First-principles data

We ran GGA-PBEsol on Al₆P₅As [P3m1, No. 156] and found that its volume is 20.9 Å³ per atom.
Measurements on MgTe (P63mc) find a band gap of 3.49 eV (β, wurtzite, direct). We ran HSE on wurtzite magnesium telluride and found that its calculated band gap is 3.29 eV.
We ran DFT-LDA on SnCdO₂ [Cm, No. 8] and found that its mean electron mass is 1.25 electron masses.
When AgIn₂Sn₂ [I4/mmm, No. 139] is calculated with PET-OMAD-S (machine-learned potential), the volume is 23.8 Å³ per atom.
We ran r2SCAN+D3(BJ) on HfZrSi2O8 [C2/m] and found that its calculated smallest direct gap is 3.219 eV.
We ran r²SCAN on Li₄BiCr₃O₈ [R3̄m, No. 166] and found that its net moment is 0.56 μB per atom.
When Mg₂PBr [R3m, No. 160] is calculated with PBE+D3(BJ), the calculated band gap is 0.46 eV.
When Ga₂Al₃PAs₄ [I4̄m2, No. 119] is calculated with GGA-PBEsol, the energy of formation is -0.41 eV per atom.
We ran MACE-MPA-0 (machine-learned potential) on Co₂Pt₃PdNi₂ [Pmm2, No. 25] (-2% (100) biaxial strain) and found that its volume is 13.3 Å³ per atom.
We ran r²SCAN on Zr2Ni [I4/mcm] (at 2 GPa) and found that its density of states within about 0.2 eV of the Fermi level is 0.898 states/eV per atom.
When Li₂VNbSe₆ [P4/m, No. 83] (with the lattice vectors of Li₂TaNbSe₆) is calculated with GGA-PBEsol, the calculated band gap is 0.00 eV.
We ran GGA-PBEsol on alpha-lithium aluminate (-2.4% (0001) biaxial strain) (remark: without LO-TO splitting) and found that its top optical phonon is 745 cm⁻¹.